Simulation summary

| compound | symmetry | system | method | remark | result |
|---|---|---|---|---|---|
| CoPtNi6 | P-6m2 | - | r2SCAN | - | lattice constant a 5.035 Å; unit-cell parameter c 4.107 Å |
| lanthanum zinc oxide La2ZnO2 | I4/mmm | neutral La(i), 25-atom supercell, referenced to the pure elements | SOGGA11 | doubtful: it includes the strain energy of another functional's geometry | formation energy 1.79 eV |
| NPtSbSr2 | P4/mmm | Sn(Sb), on 1 of 6 sublattice sites | optB88-vdW | doubtful: it includes the strain energy of another functional's geometry | ΔE_sub 0.96 eV |
| yttrium nickel selenide Y5NiSe4 | I4/m | (001) surface, slab thickness = 11.4 Å | PBEsol | doubtful: the average over energy may be far from the value at the Fermi level itself, and can even change the other way | N(E) within ~0.2 eV of EF 0.654 states/eV per atom |
| AlGa4N2P3 | - | (11-20)-cut slab, thickness ≈ 7 Å, indices referred to the ordered cell, As substituted for the outermost P | r2SCAN | - | ionization potential 5.53 eV |
| (100)-oriented ordered Ge0.4Si0.6 surface | C2/c | 8.7 Å thick hydrogen-passivated film | N12-SX | - | electron affinity (EA) 2.98 eV |
| nickel iron selenide NiFe2Se4 | C2/m | (110) surface, slab thickness = 9.9 Å | r2SCAN+rVV10 | doubtful: it includes the strain energy of another functional's geometry | γ_surf 0.52 J m-2 |
| AgSbTe2 | P-3m1 | neutral Va(Ag) (site 1 of 2), 36 atoms/cell | r2SCAN+SOC | - | N(E) within ~0.4 eV of EF 0.495 states/eV per atom |
| La2Pd4Al3Si | P-4m2 | Pt substituting for Pd (site 2 of 3), 1 in 16 | MS0 | doubtful: it includes the strain energy of another functional's geometry | ΔE_sub -0.51 eV |
| (11-20)-oriented intermetallic SrAuBi surface | P63mc | slab thickness = 4.8 Å | r2SCAN | doubtful: it includes the strain energy of another functional's geometry | γ_surf 0.62 J m-2 |
| (001)-oriented intermetallic SrCa3Rh surface | P-1 | slab thickness = 21.1 Å | r2SCAN+SOC | - | γ_surf 0.48 J m-2 |
| palladium tin sulfide PdSnS | P213 | (001) surface, slab thickness = 12.2 Å | GW (G₀W₀@r2SCAN) | - | calculated direct band gap 0.897 eV |
| Mg2ZnS2Se | Cmc21 | (100) surface, 6.0 Å film | TM | - | electron affinity (EA) 2.81 eV |
| indium gallium aluminum arsenide InGa2AlAs4 | C2/m | neutral Cu(i), 32-atom supercell, referenced to the pure elements | HSE06 | doubtful: it includes the strain energy of another functional's geometry | formation energy -0.35 eV |
| SrPt2CuSi2 | - | (10-10) film, about 11 Å thick (on the ordered crystal's own axes) | HSE12 | doubtful | N(E) within ~0.2 eV of EF 0.252 states/eV per atom |
| intermetallic Ti6ZnBi | Pm-3 | In(Bi), on 1 of 4 sublattice sites | rev-vdW-DF2 | doubtful: it includes the strain energy of another functional's geometry | ΔE_sub -0.46 eV |
| ordered In0.75Ga0.25As | Pm-3m | - | rSCAN | doubtful: it includes the strain energy of another functional's geometry | formation energy -0.09 eV/atom |
| (110)-oriented MnP-type TeZr surface | - | slab thickness = 5.0 Å | r2SCAN | - | mean distance to the closest neighbouring atom 2.861 Å; geometric slab thickness excluding atomic radii 5.025 Å; minimum interatomic distance 2.848 Å |
| intermetallic ScTa6Nb2 | Immm | - | r2SCAN | - | average distance from Ta to its 8 nearest neighbors 2.879 Å |
| Rb2PoCl6 | I4/m | V substituting for Po, 1 in 4 | r2SCAN | - | total spin moment per cell 1.005 μB; highest spin magnetic moment among all atomic sites 1.082 μB |
| scandium gallium aluminum nitride Sc2Ga3AlN6 | C2/m | (100) surface, slab thickness = 9.1 Å | r2SCAN | - | electron affinity (EA) 2.85 eV |
| nickel tungsten oxide NiWO4 | P21/c | (010) surface, slab thickness = 4.7 Å | HSE06 | - | net spin moment 0.33 μB/atom |
| strontium indium oxide SrIn2O4 | Fd-3m | - | r2SCAN | - | bulk modulus 129 GPa |
| Al3PAsSb | P3m1 | S substituting for As (site 1 of 2), 1 in 8 | r2SCAN | - | ΔE_sub 0.34 eV |
| copper zinc aluminum selenide Cu2ZnAlSe4 | I-42m | Si(Al), on 1 of 4 sublattice sites | PBEsol | - | ΔE_sub 0.83 eV |
| barium copper arsenide BaCu6As2 | P4/mmm | - | HSE06 | - | N(E) within ~0.4 eV of EF 0.168 states/eV per atom |
| zirconium tin sulfide ZrSn2S6 | P-31m | nanosheet, thickness 1 layer | rVV10 | - | electron band mass 0.37 m₀ |
| Heusler AlFe2Mn | Fm-3m | Mo(Mn), on 1 of 8 sublattice sites | r2SCAN | not the ground state; doubtful | ΔE_sub 0.23 eV |
| NO3Y3 | R-3m | C(N), on 1 of 4 sublattice sites | HSE06 | - | calculated widest gap in the density of states around EF 1.641 eV; calculated gap between the highest occupied and lowest unoccupied levels 0.000 eV; total spin moment per cell 1 μB; highest spin magnetic moment among all atomic sites 0.368 μB |
| ordered Cd0.25Zn0.75S | Cm | - | r2SCAN | - | volume 21.0 Å³/atom |
| barium titanium aluminum oxide BaTi2AlO6 | Cm | - | r2SCAN | - | highest spin magnetic moment among all atomic sites 0.643 μB |
| calcium bismuth antimonide Ca8BiSb5 | I-4 | In(Sb) (site 1 of 2), on 1 of 10 sublattice sites | r2SCAN | - | lattice constant a 9.579 Å; unit-cell parameter c 9.471 Å; average of the 8 shortest interatomic distances from the doping site 3.535 Å; per-atom volume change ΔV/V0 1.299 % |